Simulation summary

crystal & space group & system & method & computed band gap [eV] \\
\hline
Nb3V2TaN6 & P-62m & (10-10) face, 8.7 Å thick film & PBE & 0.0 \\